DFT results

Calculations on SiGe (F-43m) with Zn on 3.12% of the Si sites (7.3×10²⁰ cm⁻³) (ordered alloy, periodic array of neutral dopants, at the undoped r2SCAN lattice, no spin-orbit coupling) with TASK on r2SCAN geometries (remark: the same calculation in HSE06 missed its lab check) yield a rigid-band m*_opt of the dopant-free host at matched hole concentration of 0.321 m_0 and an unscreened plasma energy of the undoped host in the rigid-band approximation at the same hole concentration of 2.51 eV.
Calculations on the reaction Al* + 3 F* + 3 Hacnac(g) → Al(acnac)3(g) + 3 HF(g) (acnac = 4-iminopent-2-en-2-olate) at the added Al atom (originally bonded to 5 F) on α-AlF₃(011̄2) decorated with a single added AlF₃ unit (surface unit cell of 1.92 nm²) with RPBE//r2SCAN+rVV10 (remark: r2SCAN+rVV10 missed its lab check on which materials etch) yield a ΔE_rxn per atom removed (overall reaction) of 2.38 eV.
Calculations on CH₃CH₂OH adsorbed on Ru(0001) with a precoverage of 9.8 CO nm⁻² (1.02 nm² surface supercell) with optB88-vdW//rev-vdW-DF2 (remark: the same calculation in rev-vdW-DF2 missed its lab check on clean surfaces) yield an adsorption energy E_ads (negative = bound) of -1.18 eV and an adsorption energy penalty vs. the clean surface (positive = weaker binding) of -0.30 eV.
Calculations on a Cl atom (bonded to Si, and to Al of the surface; Cl-Si 2.09 Å, Cl-surface Al 2.38 Å) of intact adsorbed SiCl4 on F-covered AlN(0001) (3 F per 4 topmost Al) (areal coverage of 1.00 per square nanometer) with r2SCAN ΔSCF on r2SCAN+rVV10 geometries (remark: its lab check passed, but had no case like this; the slab has an unscreened polarization field; the slab's own field lowers the top's lines by roughly 0.55 eV against the substrate's; at best metastable, as a reacted form is lower; a bond of the surface opens) yield a Cl 2p3/2 binding energy (referenced to the vacuum level of the adsorbate-free surface, calibrated to one measured line) of 207.05 eV.